Computed values

Crystal; Symmetry; Case; Theory; Remark; Result
Co3NiAl2; Cm, No. 8; under biaxial strain of -1.6% in the (100) plane; MACE-MPA-0 (machine-learned potential); -; volume per atom 11.6 Å^3/atom
Sb4S2Se3Te; Pm; -; DFT (LDA); doubtful: the gap is so narrow that the bands may be inverted; electron effective mass 0.18 m_e
CaAl2As2; P63/mmc, No. 194; at the lattice parameters of CaTl2As2; evGW0@r²SCAN; -; theoretical band gap 0.54 eV
SrCu; P63/mmc, No. 194; -; SevenNet-l3i5 (machine-learned potential); -; "stiffness matrix element C44 8.49 GPa; Hill-averaged Poisson ratio 0.322; v_L (polycrystal) 3.229 km/s; transverse acoustic velocity v_T in polycrystalline form 1.656 km/s; Debye temperature (elastic) 175.1 K"